DFT results

- Ge3Mo2O12 in C2/c: r2SCAN+rVV10 shear modulus 48 GPa, Young's modulus 123 GPa
- NaLi2Ni2O4 in C2/m, monoclinic: r2SCAN+U shear modulus 44 GPa, Young's modulus 109 GPa
- Mn2TiSi4O12 in P-1, triclinic: r2SCAN+U+rVV10 shear modulus 34 GPa, Young's modulus 89 GPa
- GaTi14Sn4RuO40 in P-1, triclinic: DFT-r2SCAN shear modulus 100 GPa, Young's modulus 257 GPa
- Os2As3Se in C2/m, monoclinic: r2SCAN+rVV10 shear modulus 120 GPa, Young's modulus 293 GPa
- Zr3Hg2N2 in R-3m: DFT-r2SCAN shear modulus 54 GPa, Young's modulus 143 GPa
- Cs2La6Te9 in P63/mcm, hexagonal: r2SCAN+rVV10 shear modulus 14 GPa, Young's modulus 36 GPa
- InAl2F9 in P321, trigonal: DFT-r2SCAN shear modulus 43 GPa, Young's modulus 84 GPa
- TlAlO3 in Pnma, orthorhombic: r2SCAN+rVV10 shear modulus 107 GPa, Young's modulus 273 GPa
- VF4 in C2/c, monoclinic: r2SCAN+U+rVV10 shear modulus 13 GPa, Young's modulus 34 GPa
- Nb20Ir3Ga7 in Pm, monoclinic: DFT-r2SCAN shear modulus 85 GPa, Young's modulus 223 GPa
- Cu6GaGe in Pmm2: DFT-r2SCAN shear modulus 54 GPa, Young's modulus 145 GPa
- CsZn4Ga3Al2Te3Se9 in P1, triclinic: r2SCAN+rVV10 shear modulus 23 GPa, Young's modulus 57 GPa
- Ac2AgPO2 in P63/mmc: DFT-r2SCAN shear modulus 48 GPa, Young's modulus 124 GPa
- Zn4Ti3Ge3O16 in P-1, triclinic: DFT-r2SCAN shear modulus 62 GPa, Young's modulus 163 GPa
- Re4MnC3 in P-6m2, hexagonal: DFT-r2SCAN shear modulus 236 GPa, Young's modulus 563 GPa
- CaCuN in P42/mmc, tetragonal: DFT-r2SCAN shear modulus 53 GPa, Young's modulus 137 GPa
- LiHf2ZrRu2Ir3Al2Si in Imm2, orthorhombic: DFT-r2SCAN shear modulus 108 GPa, Young's modulus 275 GPa
- GdLu2H3O3 in I-4m2, tetragonal: DFT-r2SCAN shear modulus 81 GPa, Young's modulus 204 GPa
- NiIn3V4O16 in P-1, triclinic: r2SCAN+U shear modulus 48 GPa, Young's modulus 121 GPa
- SnF3 in R-3, rhombohedral: DFT-r2SCAN shear modulus 8 GPa, Young's modulus 19 GPa
- KTi4O3N2 in P-6m2, hexagonal: r2SCAN+rVV10 shear modulus 117 GPa, Young's modulus 293 GPa
- KHC2O in P-1, triclinic: r2SCAN+rVV10 shear modulus 22 GPa, Young's modulus 56 GPa
- Ti5Pd25Te8 in I4/m: DFT-PBEsol shear modulus 34 GPa, Young's modulus 84 GPa
- Nb18Sb11Te31 in P3m1, trigonal: r2SCAN+rVV10 shear modulus 70 GPa, Young's modulus 172 GPa
- CaNiSi2 in Cmcm: DFT-PBEsol shear modulus 57 GPa, Young's modulus 144 GPa
- TaPt in P4/nmm, tetragonal: DFT-r2SCAN shear modulus 95 GPa, Young's modulus 254 GPa
- ScNbO4 in C2/m: DFT-PBEsol shear modulus 52 GPa, Young's modulus 140 GPa
- Mn3NiN antiperovskite: DFT-r2SCAN shear modulus 85 GPa, Young's modulus 212 GPa
- M-type HoTaO4: DFT-r2SCAN shear modulus 80 GPa, Young's modulus 207 GPa
- Li3AuO in Pm-3m, cubic: r2SCAN+rVV10 shear modulus 38 GPa, Young's modulus 94 GPa
- Rb3ScTeO6 in R-3c, rhombohedral: DFT-r2SCAN shear modulus 29 GPa, Young's modulus 74 GPa